Calculated properties

Calculations on the reaction O-H* + MoO2(acac)2 → O-MoO2(acac)* + Hacac (MoO2(acac)2 = bis(acetylacetonato)dioxomolybdenum) on amorphous Ta2O5 with 4.7 OH per nm² (1.27 nm² cell) with rev-vdW-DF2//r²SCAN+rVV10 (remark: not checked against measurements; one patch of a glass that a learned potential made; the slab has a lower form) yield a reaction energy to the adsorbed products, relative to the separated reactants of -1.80 eV, an energy of the separated products relative to the separated reactants of -0.85 eV, a ΔE_r for non-interacting reactants going to non-interacting products, with the surface annealed of -1.14 eV and a desorption energy E_des of the gas-phase product of 0.95 eV.
With optB88-vdW//rev-vdW-DF2, we obtain for the reaction Ru(CO)* → Ru* + CO* on Ru(0001) (remark: this method puts whole depositions too far uphill) a reaction energy E_rxn, non-interacting separate adsorbates of -0.22 eV.
With RPBE//rev-vdW-DF2, we obtain for the reaction MoCp(CO)3* → MoCp(CO)2* + CO* on Mo(110) (remark: this method puts whole depositions too far uphill) a reaction energy E_rxn, non-interacting separate adsorbates of 0.01 eV.
With r²SCAN+rVV10//rev-vdW-DF2, we obtain for the surface reaction SiClI2_ads → SiI2_ads + Cl_ads on NiSi(111), Ni/Si termination (remark: not checked against measurements; the surface itself rearranges; a bond is so stretched that an adsorbate may be little more than its pieces) a reaction energy E_rxn, non-interacting separate adsorbates of -1.01 eV.
Calculations on CH4_ads → CH3_ads + H_ads on silicon-terminated TiSi2(111) with the C54 structure with r²SCAN+rVV10//rev-vdW-DF2 (remark: not checked against measurements) yield a reaction energy E_rxn, non-interacting separate adsorbates of 0.08 eV.
Calculations on the reaction Hf(NMe2)4 → C8H23HfN4* + H* (by C-H scission; Hf(NMe2)4 = tetrakis(dimethylamido)hafnium) at a full inhibitor layer of p-toluidine (bound by toluidine → C7H8N* + ½ H2; 2.0 per nm²) on clean (110) facet of W (1.48 nm² periodic slab model) with rev-vdW-DF2//r²SCAN+rVV10 (remark: not checked against measurements; the inhibitors move aside, over an unknown barrier) yield a reaction energy to the adsorbed products, relative to the separated reactants of 0.47 eV.
Calculations on the surface reaction CH2N_ads → HCN_ads + H_ads on TiN(100), N/Ti termination with RPBE//rev-vdW-DF2 (remark: not checked against measurements) yield a reaction energy E_rxn, non-interacting separate adsorbates of 1.15 eV.
With rev-vdW-DF2, we obtain for the MoSi2(10-11) surface reaction CH3N* → CH2N* + H* (hexagonal crystal structure, Si-terminated slab) (remark: not checked against measurements) a reaction energy E_rxn, non-interacting separate adsorbates of 0.25 eV.
With r²SCAN+rVV10, we obtain for the etch step (*Si)2(*SiF)Si• + SF6(g) → (*Si)2(*SiF)SiF + SF5(g) (the dangling bond taking F from SF6) on Si(100)-(2×1), with one F on each dimer atom (1.18 nm² cell) (remark: not checked against measurements; its electronic state is in doubt) an E(adsorbed products) − E(separated reactants) of -1.69 eV and a desorption energy of the product molecule of 0.34 eV.
With r²SCAN+rVV10//rev-vdW-DF2, we obtain for the reaction Ir(hfac)* + O* → Ir* + CF3C(O)2CHC(CF3)O* on Ir(211) (hfac: hexafluoroacetylacetonate) (remark: this method puts whole depositions too far uphill) a reaction energy E_rxn, non-interacting separate adsorbates of 1.14 eV.
With r²SCAN+rVV10, we obtain for the reaction MoO2Cl2 → MoO2Cl2* (in which the surface's O-Si bond parts) at a full inhibitor layer of aniline (bound by aniline → C6H6N* + H*; 1.4 per nm²), less one molecule per cell, on dehydrated amorphous SiO2 with 1.4 free OH groups per nm² and strained, exposed Si atoms (1.45 nm² periodic slab model) (remark: not checked against measurements; one patch of a glass that a learned potential made; the slab has a lower form) a reaction energy to the adsorbed products, relative to the separated reactants of -2.13 eV.
Calculations on the reaction Rh(MeCp)* + H* → Rh* + MeCpH* on Rh(111) (MeCpH: 1-methylcyclopentadiene) with r²SCAN+rVV10//rev-vdW-DF2 (remark: this method puts whole depositions too far uphill; the slab's lower magnetic state isn't used) yield a reaction energy E_rxn, non-interacting separate adsorbates of 0.77 eV.
With RPBE//rev-vdW-DF2, we obtain for the reaction Ti(CH3)Cl3* + AlH3* → Ti(CH3)Cl2* + AlH3Cl* on Al-terminated γ-TiAl(110) (remark: this method puts whole depositions too far uphill; a bond is so stretched that an adsorbate may be little more than its pieces; may include the slab's own magnetism) a reaction energy E_rxn, non-interacting separate adsorbates of -0.33 eV.
Calculations on the etch step (*Si)SiCl3 + HCl(g) → *SiH + SiCl4(g) (HCl breaking the last Si-Si back bond; once the site has reacted with 2 Cl2) on 2×1-reconstructed Si0.5Ge0.5(100) surface, one Cl per dimer atom (in-plane supercell area: 1.22 nm2) with HSE06-D3(BJ)//r²SCAN+rVV10 with a ωB97M-V cluster correction (remark: not checked against measurements; includes the strain of a crowded layer; one random arrangement of the alloy; other bonds change too) yield a net reaction energy including product desorption, relative to the separated reactants of -2.66 eV, an E(adsorbed products) − E(separated reactants) of -3.02 eV and a desorption energy of the product molecule of 0.36 eV.
Calculations on the reaction O-H* + Hf(NMe2)4 → O-Hf(NMe2)3* + HNMe2 (Hf(NMe2)4 = tetrakis(dimethylamido)hafnium) at a full inhibitor layer of butanethiol (bound by BuSH + OH* → C4H9S* + H2O; 3.3 per nm²), less one molecule per cell, on amorphous HfO2 with 6.7 OH/nm² (1.19 nm² periodic slab model) with ωB97M-V//r²SCAN+rVV10 (remark: not checked against measurements; one patch of a glass that a learned potential made) yield a reaction energy to the adsorbed products, relative to the separated reactants of -2.26 eV.
With optB88-vdW//rev-vdW-DF2, we obtain for the reaction AlH2(dmap)* → AlH2* + dmap* on Al-terminated θ-CuAl2(001) (dmap: 1-dimethylamino-2-propoxide) (remark: this method puts whole depositions too far uphill) a reaction energy E_rxn, non-interacting separate adsorbates of 0.30 eV.
With RPBE//r²SCAN+rVV10, we obtain for the reaction RuCp2 → C10H9Ru* + H* (by C-H scission; RuCp2 = bis(cyclopentadienyl)ruthenium) on bare NiAl(110) (0.92 nm² cell) (remark: not checked against measurements) a reaction energy to the adsorbed products relative to the separated reactants (annealed surface) of 0.94 eV.
With optB88-vdW//r²SCAN+rVV10, we obtain for the reaction Ta(NMe2)5 → C10H29N5Ta* + H* (by C-H scission; Ta(NMe2)5 = pentakis(dimethylamido)tantalum) at a full inhibitor layer of acetic acid (bound by AcOH → C2H3O2* + ½ H2; 6.7 per nm²) on clean (111) facet of Cu (1.48 nm² periodic slab model) (remark: not checked against measurements; a product has no bond to the surface, and might desorb; the inhibitors move aside, over an unknown barrier) a reaction energy to the adsorbed products, relative to the separated reactants of 1.10 eV.